Computed values

Compound	Space group	System	Method	Remark	Result
monoclinic TaNb₁₀	C2/m	at 10 gigapascals	DFT-PBEsol	-	atomic volume 16.6 Å³ per atom
tetragonal Sr₂Ni₂GeSi	P4mm	-	vdW-DF2	-	calculated VBM–CBM gap 0.00 eV
orthorhombic Cu₂GeSSe₂	Cmc2₁	shear strain of +3.38% between the [100] and [010] directions	DFT-PBEsol	doubtful: the gap is so narrow that the bands may be crossed or inverted	calculated VBM–CBM gap 0.08 eV
trigonal Fe₂Pt	P3̄m1	at 5 gigapascals	PET-OMat-S (machine-learned potential)	-	atomic volume 12.6 Å³ per atom
BeCd5Se6	P3m1	-	B1WC	-	calculated VBM–CBM gap 1.56 eV
rhombohedral Sc₄IrNi₂Zn	R3̄m	under uniaxial strain of -1.5% in the [11̄00] direction	DFT (r2SCAN)	-	density of electronic states g(E) within roughly 0.2 eV on either side of the Fermi level 0.574 states/eV per atom; strain energy 1.777 meV atom⁻¹; σ (uniaxial, tension positive) -2.177 GPa
monoclinic ZrPtS₄	P2/m	under uniaxial strain of +1% in the [001] direction	DFT (LDA)	-	calculated minimum direct band gap 0.769 eV
tetragonal CuGeOS	P4/nmm	-	DFT (LDA)	doubtful: it includes the strain energy of another functional's geometry	formation energy -0.62 eV atom⁻¹
NpTe	Fm-3m	-	DFT-PBEsol	-	C12 0.17 GPa; C44 9.85 GPa; maximum local spin moment 3.896 Bohr magnetons; isotropic Poisson ratio (VRH) 0.301
hexagonal Y₃Ni₂Zn₃	P6̄2m	-	DFT-PBEsol	-	calculated VBM–CBM gap 0.00 eV
tetragonal MnGaAl₂	I4/mmm	-	HSE12s	-	net magnetization 0.99 μB per atom
Ba2HfS4	Pbam	-	DFT-PBEsol	-	formation energy -1.93 eV atom⁻¹